With DD-PBE0 on HSE06 geometries, we obtain for silver on the zinc site (Ag_Zn) in wurtzite zinc oxide (charge 0, spin 1/2, about C3v symmetry, nucleus: Zn with 4 O at 1.96 to 2.00 Å, 3.26 Å from the atom with the most spin, mean of 3 alike) (remark: the isotropic part lacks core polarization) an isotropic part of the zinc-67 hyperfine coupling of -6.54 MHz and a b(⁶⁷Zn) (hyperfine convention A∥ = a + 2b) of -0.67 MHz. With rev-vdW-DF2//r2SCAN+rVV10, we obtain for the reaction PH3 → PH2* + H* on bare Si(100) slab with buckled Si–Si dimers in p(2×2) periodicity (surface cell area 1.18 nm²) (remark: not checked against measurements) an energy of the adsorbed products relative to the separated reactants of -1.84 eV.